DFT results

crystal & case & theory & remark & dopant segregation energy relative to the middle of the slab (negative = favorable) [eV per Gd] \\
\hline
unsupported (101) thin film of I41/amd anatase TiO2 with a thickness of 6 metal-atom layers & (2×1) surface supercell, unpassivated, 2 Gd_Ti + 1 V_O per 39 Å², dopants in the top cation layer & r²SCAN on r²SCAN+rVV10 geometries & the same calculation in r2SCAN+rVV10 missed its lab check & -0.326 \\
polar o-phase (Pca21) ZrO2 (001) film with 6 layers of metal ions and vacuum on both sides & polar along c, 1×2 in-plane supercell, 2 ion pairs adsorbed (OH⁻ on the positive side, H⁺ on the negative side), 2 substitutional gadolinium on zirconium sites and 1 oxygen vacancy per 53 Å² supercell, dopants in the cation plane nearest the negative polar surface & one-shot HSE06 on r²SCAN+rVV10 orbitals and geometries & the same calculation in r2SCAN+rVV10 missed its lab check; includes a lasting rearrangement of the host; the doped film is only metastable with the dopants in the middle; includes a rearrangement of a face with the dopants in the middle & -0.233 \\
freestanding HfO2 membrane with (-111) faces and 6 cation layers, derived from the monoclinic P21/c polymorph & each face with 2 H2O taken up, 2 Gd-for-Hf substitution plus 1 O vacancy per 44 Å² cell, subsurface dopants in the second cation layer & one-shot HSE06 on r²SCAN+rVV10 orbitals and geometries & the same calculation in r2SCAN+rVV10 missed its lab check & -0.270 \\